BiLiF4 in I41/a by r2SCAN meta-GGA → ab-plane hole mass 6.1 m_e, c-axis hole effective mass 2.2 m_e
Ag3In2GaSe6 in C2 by r2SCAN+rVV10 shifted to the HSE06 gap → long-wavelength index of refraction 2.73, clamped-ion dielectric permittivity ε(∞) 7.46, n at 589 nm 2.93, long-wavelength birefringence 0.019, Δn at 589 nm 0.118, threshold energy for direct absorption of 1 per micrometer 1.19 eV